DFT results

DFT (r2SCAN) predicts that VMoCo8 [P4/m] (remark: doubtful) has a single-crystal elastic constant C13 of 168.5 GPa, a single-crystal elastic constant C33 of 278.3 GPa, a single-crystal elastic constant C44 of 167.7 GPa, a largest single-site spin moment (m<sub>max</sub>) of 1.741 Bohr magnetons, a Poisson's ratio ν<sub>H</sub> in the Hill approximation of 0.279 and an isotropic aggregate V<sub>P</sub> of 6.144 km/s.
DFT (PBEsol) gives Hf6 P2 Ti1 Zr1 [P4/mmm] a single-crystal elastic constant C13 of 49.97 GPa, a single-crystal elastic constant C33 of 263.7 GPa, a single-crystal elastic constant C44 of 15.35 GPa, a largest single-site spin moment (m<sub>max</sub>) of 0.236 Bohr magnetons and a Poisson's ratio ν<sub>H</sub> in the Hill approximation of 0.345.
hybrid DFT (HSE06) gives F2 H1 In1 [P6<sub>3</sub>/mmc] a single-crystal elastic constant C13 of 17.50 GPa, a single-crystal elastic constant C33 of 26.74 GPa, a single-crystal elastic constant C44 of 2.38 GPa and an isotropic aggregate V<sub>P</sub> of 2.746 km/s.
DFT (PBEsol) gives TaOF2 [P4/mmm] a single-crystal elastic constant C13 of 30.05 GPa, a single-crystal elastic constant C33 of 587.2 GPa, a single-crystal elastic constant C44 of 25.43 GPa, a Poisson's ratio ν<sub>H</sub> in the Hill approximation of 0.353, an isotropic aggregate V<sub>P</sub> of 5.976 km/s and an aggregate shear-wave velocity V<sub>S</sub> of 2.847 km/s.
DFT (PBEsol) predicts that CrPt4RhP [P4/mmm] has a single-crystal elastic constant C13 of 185.9 GPa, a single-crystal elastic constant C33 of 351.7 GPa, a single-crystal elastic constant C44 of 87.48 GPa, a largest single-site spin moment (m<sub>max</sub>) of 2.632 Bohr magnetons, a Poisson's ratio ν<sub>H</sub> in the Hill approximation of 0.339 and an isotropic aggregate V<sub>P</sub> of 4.832 km/s.
DFT (r2SCAN) gives Br6 Ca1 Cr1 [R-3] a single-crystal elastic constant C13 of 18.15 GPa, a single-crystal elastic constant C33 of 41.41 GPa, a single-crystal elastic constant C44 of 12.76 GPa, a Poisson's ratio ν<sub>H</sub> in the Hill approximation of 0.303, an isotropic aggregate V<sub>P</sub> of 3.118 km/s and an aggregate shear-wave velocity V<sub>S</sub> of 1.656 km/s.
DFT (r2SCAN) gives Al1 B1 N2 [P3m1] a single-crystal elastic constant C13 of 114.9 GPa, a single-crystal elastic constant C33 of 664.9 GPa, a single-crystal elastic constant C44 of 132.0 GPa, a Poisson's ratio ν<sub>H</sub> in the Hill approximation of 0.263, a hardness (Vickers, empirical estimate) of 22.15 GPa and an isotropic aggregate V<sub>P</sub> of 11.72 km/s.
rVV10 predicts that WVS2Se2 [P-6m2] has a single-crystal elastic constant C13 of 15.25 GPa, a single-crystal elastic constant C33 of 53.64 GPa, a single-crystal elastic constant C44 of 12.35 GPa, a largest single-site spin moment (m<sub>max</sub>) of 0.745 Bohr magnetons and a Poisson's ratio ν<sub>H</sub> in the Hill approximation of 0.249.